Ta at the coincidence interface of Cu(111) with Ta-terminated trigonal Ta2N(0001), most stable site, one solute atom per 0.72 nm², matched at 13:9 surface cells, rotated by 13.9°, Ta2N strained by -1.2% and -1.2% / r2SCAN meta-GGA (remark: an idealized interface, with no sites tried inside the Ta2N) / distance between the tantalum solute and its closest copper neighbor: 2.49 Å / minimum Ta-Ta distance from the solute: 2.77 Å / net atomic charge of the Ta solute (Bader): 0.74 e / Voronoi atomic volume of segregated Ta: 13.6 Å^3